Calculations on TiPt7 (Fm-3m) with GGA-PBEsol yield a cell volume per atom of 15.0 A^3/atom.

Calculations on Sr2AgCuS2F2 (P-4m2) with AM05 yield an electron effective mass of 0.33 m_e.

Calculations on Pb<sub>4</sub>S<sub>3</sub>Te (C2/m) (uniaxial strain ∥ [100]: +0.75%) with GGA-PBEsol yield a cell volume per atom of 27.5 A^3/atom.

With B3PW91, we obtain for Si3Ge5 (R3m) (+3% biaxial strain in the (0001) plane) a calculated band-gap energy of 0.91 eV.

With HSE06 hybrid DFT, we obtain for Cd<sub>2</sub>ZnWO<sub>6</sub> (P2<sub>1</sub>/c) (sheared by +4.5% between the [001] and [010] axes) a ⟨d<sub>NN</sub>⟩ of 1.999 angstrom, a shortest Cd–X distance (X in the first shell) of 2.226 angstrom and a maximum first-shell bond length around cadmium of 2.832 angstrom.

Calculations on TaRu<sub>4</sub>Al<sub>3</sub> (P4/mmm) with HSE06 hybrid DFT yield a softest optical mode frequency at q = 0 (negative if unstable) of 144.1 cm⁻¹.

With HSE06 hybrid DFT, we obtain for Zr<sub>2</sub>NbFe<sub>2</sub> (Immm) a calculated band-gap energy of 0.00 eV.

With TM, we obtain for Cd<sub>2</sub>SeTe (P4/nmm) (uniaxial strain ∥ [100]: -1.5%) a calculated band-gap energy of 0.00 eV.

With SCAN+rVV10, we obtain for Hf<sub>2</sub>GaC (R3m) (at p = 2 GPa) a mean Fermi speed of 6.364 10⁵ m/s.

With MACE-MPA-0 (machine-learned potential), we obtain for Ti<sub>2</sub>TaNbCo<sub>2</sub>Al<sub>10</sub> (I4/mmm) (remark: doubtful: this method may have relaxed the cell to another structure than the given one) a Hill-averaged shear modulus G<sub>H</sub> of 55.14 GPa, a Hill Young's modulus E<sub>H</sub> of 145.0 GPa, an elastic stiffness constant C<sub>11</sub> of 262.9 GPa, an elastic stiffness constant C<sub>12</sub> of 43.52 GPa, an elastic stiffness constant C<sub>13</sub> of 87.02 GPa and an elastic stiffness constant C<sub>33</sub> of 212.0 GPa.

Calculations on CaZnSe<sub>2</sub> (I-42d) with HSE06@PBE yield a calculated band-gap energy of 2.57 eV.

Calculations on Nb<sub>2</sub>BiN<sub>6</sub> (C2/m) (at the lattice parameters of Nb<sub>2</sub>BiO<sub>6</sub>) with optB88-vdW yield a calculated band-gap energy of 0.00 eV.